Calculated properties

Formula & Symmetry & Method & Result \\
\hline
LiBe$_{5}$H$_{11}$ & C222$_{1}$, No. 20 & r²SCAN & heat of formation -0.13 eV/atom \\
NaV$_{2}$F$_{6}$ & P312, No. 149 & r2SCAN+U & mass per unit volume 3.71 g/cc \\